ωB97M(2)//PBE0-D3(BJ) gives the gas-phase reaction Zr(NEt2)4 → ZrH(NEt2)3 + EtN=CHMe (remark: not checked against measurements; the saddle lies below the separated products) a ΔH^‡(298 K), single step of 161.4 kJ/mol.
r²SCAN-D4//ωB97X-D3(BJ) gives the gas-phase silylation reaction SiH$_{3}$I + SiH$_{4}$ → Si$_{2}$H$_{6}$ + HI (remark: not checked against measurements) an enthalpy of activation at 298 K (singlet pathway, from separated reactants) of 190.3 kJ/mol.
PBE0-D3(BJ)//ωB97X-D3(BJ) predicts that the gas-phase protolysis Rh(CH2CHCH2)3 + N2H4 → Rh(CH2CHCH2)2(NH2NH) + CH3CHCH2 (remark: the same calculation in ωB97M-V missed its lab check on activation energies) has an enthalpy of activation at 298 K (singlet pathway, from separated reactants) of 52.2 kJ/mol.
ωB97M-V//ωB97X-D3(BJ) (ωB97X-V for some structures) gives the gas-phase addition WOF4 + NH3 → W(NH2)(OH)F4 (remark: not checked against measurements) an enthalpy of activation at 298 K (singlet pathway, from separated reactants) of 104.9 kJ/mol.
ωB97M(2)//PBE0-D3(BJ) gives the gas-phase reaction Zr(vinyl)(OMe)3 → ZrH(OMe)3 + C2H2 (remark: not checked against measurements) a ΔH^‡(298 K), single step of 190.8 kJ/mol.
CCSD(T)//ωB97X-D3(BJ) predicts that the gas-phase abstraction In(CH3)3 + Cl → In(CH2)(CH3)2 + HCl (remark: the same calculation in ωB97M-V missed its lab check on activation energies; the saddle lies below the separated products; its basis overbinds saddles with such heavy atoms, so the barrier is probably too low) has an enthalpy of activation at 298 K (doublet pathway, from separated reactants) of -30.9 kJ/mol.
r²SCAN-D4//PBE0-D3(BJ) predicts that the gas-phase reaction TaEt5 + H2O → TaEt4(OH) + C2H6 (remark: not checked against measurements; the barrier from the reactants' complex may be much higher) has a one-step barrier height in enthalpy at 298 K with respect to the free reactants of 4.8 kJ/mol.
CCSD(T)//PBE0-D3(BJ) predicts that the gas-phase reaction PbH2 → Pb + H2 (remark: not checked against measurements; the products need a change of spin) has a ΔH^‡(298 K), single step of 88.8 kJ/mol.
r²SCAN-D4//ωB97X-D3(BJ) gives the gas-phase ligand exchange MoH2Cp2 + Al(CH3)3 → MoH(CH3)Cp2 + AlH(CH3)2 (remark: not checked against measurements) an enthalpy of activation at 298 K (singlet pathway, from separated reactants) of 132.2 kJ/mol.
CCSD(T)//PBE0-D3(BJ) predicts that the gas-phase reaction Rh(MeCp)(chd) → Rh(cyclo[CH2CHCHCHCHCH]) + MeCpH (MeCpH: 1-methylcyclopentadiene, chd: 1,3-cyclohexadiene) (remark: the same calculation in ωB97M-V missed its lab check on main-group barriers; the saddle lies below the separated products) has a ΔH‡_298 (single step) of 300.9 kJ/mol.
PBE0-D3(BJ) gives the gas-phase reaction BCl2(NiPr2) → BCl2(NHiPr) + propene (remark: not checked against measurements) a ΔH^‡(298 K), single step of 302.2 kJ/mol and a Δ‡S (one step, 298 K, 1 bar) of 21 J/(mol K).
PBE0-D3(BJ) gives the gas-phase reaction SnMe3(vinyl) → SnHMe3 + C2H2 (remark: not checked against measurements) a ΔH^‡(298 K), single step of 317.8 kJ/mol and a Δ‡S (one step, 298 K, 1 bar) of 1 J/(mol K).
ωB97M-V//ωB97X-D3(BJ) predicts that the gas-phase reaction MoOCl4 + SiH(OSiH3)3 → MoH(O)Cl3 + SiCl(OSiH3)3 (second reactant: a molecular model of a hydride; surface modeled: silica) (remark: not checked against measurements; part of the path wasn't followed, so the barrier may be higher) has an enthalpy of activation at 298 K (singlet pathway, from separated reactants) of 52.5 kJ/mol.
ωB97M(2)//PBE0-D3(BJ) predicts that the gas-phase reaction Zn(iPr-amd)(C2H5) → ZnH(iPr-amd) + C2H4 (iPr-amd: N,N'-diisopropylacetamidinate) (remark: the same calculation in ωB97M-V missed its lab check on main-group barriers) has a ΔH‡_298 (single step) of 191.4 kJ/mol.
ωB97M-V//PBE0-D3(BJ) predicts that the gas-phase reaction Si(NHMe)(OMe)3 → SiH(OMe)3 + HN=CH2 (remark: not checked against measurements) has a ΔH^‡(298 K), single step of 327.8 kJ/mol, a one-step activation free energy at 298 K and 1 bar of 338 kJ/mol, a one-step activation free energy at 500 K and 1 bar of 342 kJ/mol and a one-step activation free energy at 700 K and 1 bar of 346 kJ/mol.
r²SCAN-D4//PBE0-D3(BJ) predicts that the gas-phase reaction NCCHO → HCN + CO (remark: the same calculation in ωB97M-V missed its lab check on main-group barriers) has a ΔH‡_298 (single step) of 258.9 kJ/mol.
ωB97M-V//PBE0-D3(BJ) gives the gas-phase reaction Cu(hfac)2 → Cu(hfac)(CF3) + CF3C(O)CHCO (hfac: hexafluoroacetylacetonate) (remark: this method missed its lab check on main-group barriers; a bond opens before this saddle, over an unknown barrier) a ΔH‡_298 (single step) of 250.9 kJ/mol.
CCSD(T)//PBE0-D3(BJ) predicts that the gas-phase reaction Sn(iPr)Cl3 → SnHCl3 + propene (remark: not checked against measurements) has a ΔH^‡(298 K), single step of 320.3 kJ/mol.
CCSD(T)//PBE0-D3(BJ) predicts that the gas-phase reaction Zr(OMe)4 + NH3 → Zr(NH2)(OMe)3 + MeOH (remark: not checked against measurements; the saddle lies below the separated products; the barrier from the reactants' complex may be much higher) has a one-step barrier height in enthalpy at 298 K with respect to the free reactants of 39.7 kJ/mol.
r²SCAN-D4//PBE0-D3(BJ) gives the gas-phase reaction As(NMe2)3 → AsH(NMe2)2 + MeN=CH2 (remark: not checked against measurements) a ΔH^‡(298 K), single step of 290.4 kJ/mol.
r²SCAN+rVV10//PBE0-D3(BJ) predicts that the gas-phase reaction Zn(C2H5)(acac) → ZnH(acac) + C2H4 (acac: acetylacetonate) (remark: the same calculation in ωB97M-V missed its lab check on main-group barriers) has a ΔH‡_298 (single step) of 181.6 kJ/mol.
CCSD(T)//PBE0-D3(BJ) predicts that the gas-phase reaction SiH3(OSiH3) → SiH2 + SiH3(OH) (remark: not checked against measurements) has a ΔH^‡(298 K), single step of 342.4 kJ/mol.
PW6B95-D3(BJ)//ωB97X-D3(BJ) gives the gas-phase oxidative addition Rh(C2H4)2(acac) + HCl → RhH(C2H4)2(acac)Cl (acac: acetylacetonate) (remark: the same calculation in ωB97M-V missed its lab check on activation energies) an enthalpy of activation at 298 K (singlet pathway, from separated reactants) of 64.0 kJ/mol.
r²SCAN+rVV10//PBE0-D3(BJ) predicts that the gas-phase reaction Al(CH3CH(CH3)O)(N(CH3)2)2 → AlH(N(CH3)2)2 + CH3C(CH3)O (remark: the same calculation in ωB97M-V missed its lab check on main-group barriers; the saddle lies below the separated products) has a ΔH‡_298 (single step) of 137.2 kJ/mol.
PBE0-D3(BJ)//ωB97X-D3(BJ) gives the gas-phase reaction MoO2Br2 + SiF(OH)(OSiH3)2 → MoO(OSiF(OSiH3)2)(OH)Br2 (second reactant: a molecular model of a silanol beside a fluoride; surface modeled: silica) (remark: not checked against measurements) an enthalpy of activation at 298 K (singlet pathway, from separated reactants) of 51.7 kJ/mol.
PBE0-D3(BJ)//ωB97X-D3(BJ) predicts that the gas-phase reaction Hf(CH3O)3Cp + B(OH)(OSiH3)2 → Hf(OB(OSiH3)2)(CH3O)2Cp + CH3OH (second reactant: a molecular model of boron's hydroxyl; surface modeled: silica) (remark: not checked against measurements; the saddle lies below the separated products) has an enthalpy of activation at 298 K (singlet pathway, from separated reactants) of -21.3 kJ/mol.
r²SCAN-D4//PBE0-D3(BJ) predicts that the gas-phase reaction Pt(acac)2 → Pt(acac)(CH3) + CH3C(O)CHCO (acac: acetylacetonate) (remark: the same calculation in ωB97M-V missed its lab check on main-group barriers; the saddle lies below the separated products; a bond opens before this saddle, over an unknown barrier) has a ΔH‡_298 (single step) of 173.0 kJ/mol.
ωB97M-V//PBE0-D3(BJ) predicts that the gas-phase reaction RhHBr2 → RhBr + HBr (remark: not checked against measurements; the saddle lies below the separated products; the functionals disagree widely; a ground state's spin is unsure; spin-contaminated; the program warned about an electronic state; the products need a change of spin) has a ΔH^‡(298 K), single step of 80.7 kJ/mol, a one-step activation free energy at 298 K and 1 bar of 81 kJ/mol, a one-step activation free energy at 500 K and 1 bar of 81 kJ/mol and a one-step activation free energy at 700 K and 1 bar of 80 kJ/mol.
PW6B95-D3(BJ)//ωB97X-D3(BJ) gives the gas-phase formation of Ir(NH$_{2}$NH)F$_{5}$ and HF from IrF$_{6}$ and N$_{2}$H$_{4}$ by protonolysis (remark: the same calculation in ωB97M-V missed its lab check on activation energies; strong spin-orbit coupling is left out) a ΔH‡ for the quartet channel at T = 298 K referenced to the isolated reactants of -49.5 kJ/mol.
r²SCAN+rVV10//PBE0-D3(BJ) predicts that the gas-phase reaction SiBr3CH3 → SiBr2CH2 + HBr (remark: the same calculation in ωB97M-V missed its lab check on main-group barriers; the saddle lies below the separated products) has a ΔH‡_298 (single step) of 303.1 kJ/mol.
ωB97M-V//ωB97X-D3(BJ) gives the gas-phase ligand exchange TiCl4 + SiH2I2 → TiCl3I + SiH2ClI (remark: not checked against measurements) an enthalpy of activation at 298 K (singlet pathway, from separated reactants) of 103.3 kJ/mol.
RPBE//PBE0-D3(BJ) predicts that the gas-phase reaction Hacac → CH3CCC(CH3)O + H2O (Hacac: acetylacetone (enol)) (remark: the same calculation in ωB97M-V missed its lab check on main-group barriers) has a ΔH‡_298 (single step) of 343.4 kJ/mol.